Computed values

crystal, system, method, remark, result
HfCl4 adsorbed on hydroxylated α-quartz SiO2(0001) with 9.7 geminal OH groups per nm², "adsorbed without dissociation, 0.70/nm²", RPA+rSE@PBEsol//r²SCAN+rVV10, not checked against measurements, adsorption energy E_ads (negative = exothermic) -1.22 eV
Al(CH3)3 adsorbed on Al-terminated θ-CuAl2(001) precovered with 2.2 dmap per nm², "1.83 nm² cell, dmap: 1-dimethylamino-2-propoxide", rev-vdW-DF2, this method missed its lab check on clean surfaces; the surface itself rearranges, E_ads (negative if bound) -1.13 eV
"SiH3Cl/C49-TiSi2(021) (Si-terminated, a < c < b)", -, r²SCAN+rVV10//rev-vdW-DF2, the same calculation in rev-vdW-DF2 missed its lab check, "E_ads (negative if bound) -0.40 eV; energy of formation from SiH4(g), HCl(g) and H2(g) -1.19 eV"
MoO2I adsorbed on the (110) facet of Mo5Si3 with Si as the terminating layer, -, optB88-vdW//rev-vdW-DF2, the same calculation in rev-vdW-DF2 missed its lab check, "E_ads (negative if bound) -4.45 eV; formation energy ΔEf with respect to solid molybdenum and gaseous HI, H2O and H2 -3.01 eV"